Computed values

Compound & Space group & System & Functional & Result \\
\hline
orthorhombic Rb$_2$GeI$_2$Br$_2$ & Fmm2 & - & r²SCAN+rVV10 & formation energy -1.27 eV per atom \\
Fe2RhGe & F-43m & - & r2SCAN meta-GGA & net magnetic moment 1.36 μB per atom \\
tetragonal PtBe$_2$ & I4/mmm & - & DFT (PBE) & formation energy -0.51 eV per atom \\
RbSnBr3 & Pmc21 & - & r²SCAN+rVV10 & computed band gap 1.47 eV \\
TiO2-II & Pbcn & temperature: 300 & Boltzmann equation in PET-MAD, on a structure that the potential relaxed and DFT didn't & share of the lattice thermal conductivity that is tunnelling between modes at 300 K by the Boltzmann equation in a learned potential 14 %; share of the heat-carrying phonons' scattering that is by four-phonon collisions at 300 K by the Boltzmann equation in a learned potential 9 %; free path beyond which half of the heat is carried at 300 K by the Boltzmann equation in a learned potential 12.2 nm \\
tetragonal AgGaGeTe$_4$ & I$\bar{4}$ & - & r²SCAN+rVV10 & density 5.74 g/cm³; cohesive energy 3.09 eV/atom \\
rhombohedral Hg$_3$SbS$_4$Cl & R3m & - & r2SCAN meta-GGA & electronic permittivity by r2SCAN 6.26 \\
cubic Cs$_2$RbAlF$_6$ & Fm$\bar{3}$m & - & a learned potential, quasi-harmonic to first order, on a structure that the potential relaxed and DFT didn't & mean linear thermal expansion at 300 K by a learned potential 25.4 10⁻⁶/K; mean Grüneisen parameter at 300 K by a learned potential 1.60; thermal pressure coefficient at 300 K by a learned potential 3.18 MPa/K; thermal expansion along a at 300 K by a learned potential 25.4 10⁻⁶/K; thermal expansion along b at 300 K by a learned potential 25.4 10⁻⁶/K; thermal expansion along c at 300 K by a learned potential 25.4 10⁻⁶/K \\
orthorhombic ordered Rb$_2$Mg$_{0.5}$Zn$_{0.5}$O$_2$ & I222 & - & GW (G0W0 from r²SCAN) & computed band gap 4.74 eV \\
monoclinic Rb$_2$GeIBr$_3$ & Cm & - & r²SCAN+rVV10 & net magnetic moment 0.00 μB per atom \\
tetragonal LaMg$_2$Si$_2$H & P4/mmm & - & r2SCAN meta-GGA & volume 18.0 Å³ per atom \\
orthorhombic KSm$_2$Sb$_3$Se$_8$ & Pnma & - & r²SCAN+rVV10 & density 5.85 g/cm³; energy above competing phases -10 meV/atom \\
trigonal Sr$_2$CaH$_6$ & P$\bar{3}$m1 & - & r²SCAN+rVV10 & density 2.65 g/cm³; energy above competing phases 48 meV/atom; cohesive energy 2.88 eV/atom \\
tetragonal YBiSe & P4/nmm & wavelength: 633, thickness: 10 & DFT (PBE) & least plasma energy over polarisations 0.64 eV; reflectance at 633 nm 42 %; plasmonic quality −ε1/ε2 at 633 nm 0.00; lightness L* 72; redness a* 0.00; yellowness b* 4 \\
cubic KSbTe$_2$ & Fd$\bar{3}$m & - & derived from perturbation theory for the dielectric response (r²SCAN) & largest principal refractive index 3.45; mean Born charge of Sb 5.31 e \\
hexagonal HfBeB & P$\bar{6}$m2 & - & isotropic Eliashberg theory in PBEsol & superconducting temperature by isotropic Eliashberg theory 0.2 K \\